DFT results

Crystal	Space group	System	Theory	Result
WNiPb₂O₆	#225	-	DFT-PBEsol	maximum local spin moment 1.586 μ_B
ordered Ga₀.₅Al₀.₅Sb	#8	-	PET-OMat-S+D3(BJ) (machine-learned potential)	lowest optical-branch frequency at the BZ center (negative for an imaginary mode) 42.35 1/cm
Nb₂MgSr₃O₉	#164	+1% uniaxial strain along [11-20], other dimensions held	SevenNet-l3i5 (machine-learned potential)	E_strain 0.929 meV per atom; uniaxial normal stress (compression negative) 2.209 GPa
VNbTaN₃	#156	at 4 GPa	DFT-PBE	N(E) within ~0.4 eV of EF 0.298 states/eV per atom